DFT results

Co(0001) surface, no adsorbates or surface termination groups, reaction MoCl5 → MoCl4* + Cl* (dissociative adsorption), 0.84 nm² cell
functional: r2SCAN+rVV10
remark: this method missed its lab check on barriers; a higher saddle may lie on the way; a lower path may exist; the saddle covers only a later part of the step; the saddle covers only part of the step; the saddle may be that of another motion
reverse activation energy: 0.29 eV

In-Ga-O in the amorphous phase (In:Ga at. ratio 1:2), Ga atom (neighbours O at 1.84, 1.88 and 1.90 Å; H at 1.51 Å; nearest metal In at 2.85 Å; 1.51 Å from the defect) at an O vacancy holding one H (charge -1; as H on metal; the missing O was bonded to 1 In and 2 Ga; nearest metals Ga at 1.7 Å, Ga at 1.9 Å, In at 2.2 Å, In at 3.2 Å and Ga at 3.5 Å)
functional: LAK ΔSCF on r2SCAN geometries
remark: not checked against measurements; a learned potential made the glass; the structure isn't a minimum in HSE06; metals trap two of the electrons, and in HSE06 such forms are almost never as stable as charge +1; without the cell's charged background, about 0.2 eV higher per unit of positive charge
Ga 2p XPS binding energy shift vs. the mean over Ga atoms in the defect-free film: -0.42 eV

In-Zn-O in the amorphous phase (In:Zn at. ratio 2:1), In atom (bonded to 6 O; 3.48 Å from the defect) at interstitial H (charge +1; as a hydroxyl; nearest metals In at 2.6 Å, In at 2.6 Å, In at 2.9 Å, In at 3.4 Å and In at 3.5 Å)
functional: r2SCAN meta-GGA
remark: such values missed their lab check, which had only other elements; a learned potential made the glass
C_Q (e²qQ/h) of ¹¹⁵In: 151 MHz
EFG asymmetry parameter η: 0.51

bare GaN(10-10), band of the torsion of CH3 bonded to N (mixed with the skeletal bend at Ga bonded to four N; motion of the slab's own bonds; one mode per cell) at the reacting site after the step SiMe3(NMe2) → SiMe3* + NMe2*, 1.0 nm² cell
functional: rev-vdW-DF2
remark: the product may have lower forms; less sure, as it couples to atoms that were held
band position (harmonic approximation): 299 cm^-1